Computed values

compound	symmetry	theory	result
(C$_{4}$H$_{8}$O$_{2}$)(Cl$_{2}$)	C2/m, #12	revPBE+D3	mass per unit volume 1.57 g/cm^3
TiNbVSn	Pmmm, #47	PBE	net spin moment 0.0 μB per atom
double perovskite Sr$_{2}$ZnMoO$_{6}$	I4/m, #87	PBE	net spin moment 0.0 μB per atom
Tl$_{2}$Lu$_{2}$SnS$_{5}$	R3m, #160	r²SCAN+rVV10	mass per unit volume 6.95 g/cm^3; ΔE vs. competing phases 32 meV/atom; cohesive energy (E$_{coh}$) 4.70 eV per atom